| Crystal | Space group | System | Theory | Quadrupole coupling eQVzz/h of ²⁷Al [MHz] | Field-gradient asymmetry η | Net spin on the atom (in its Voronoi cell) [electrons] | Net s spin on the atom (in its PAW sphere) [electrons] | Net p spin on the atom (in its PAW sphere) [electrons] | Net d spin on the atom (in its PAW sphere) [electrons] |
|---|---|---|---|---|---|---|---|---|---|
| wurtzite AlN | P63mc | S on N's site next to S on N's site, charge -1, spin 1/2, about Cs symmetry, nucleus: Al with 3 N at 1.89 to 1.90 Å and 1 S at 2.25 Å, with the most spin | HSE06 hybrid DFT | 2.30 | 0.15 | 0.299 | 0.032 | 0.070 | 0.024 |